Calculated properties

| Crystal | Case | Theory | Remark | Result |
|---|---|---|---|---|
| amorphous HfSiO4 | reaction Hf-O + H2S → Hf-SH + H-O of one molecule with one Hf-O bond, at one 2.06 Å bond picked as typical, with the attacked Hf bonded to 6 O, and the leaving O to 3 Hf at angles of 111° and 115° to the bond | rev-vdW-DF2 on r2SCAN+rVV10 geometries | not checked against measurements; a learned potential made the glass; other bonds change too; the search is unsure in glasses with a metal | energy of the molecule beside the bond before it reacts (relative to the free gas and the empty glass) 0.94 eV |
| amorphous Sc2O3 | one He atom, at one cell's bottleneck, in a ring of 3 Sc and 3 O atoms, centred 1.82 Å from the nearest atom of the undisturbed glass, closest contact He to O 2.01 Å | r2SCAN+rVV10 | not checked against measurements; a learned potential made the glass | barrier to permeation (highest point of the easiest path through the glass, relative to the free gas) 1.69 eV; barrier to diffusion (highest point of the easiest path through the glass, relative to the lowest site) 1.07 eV; zero-point correction to the barrier to permeation 0.09 eV |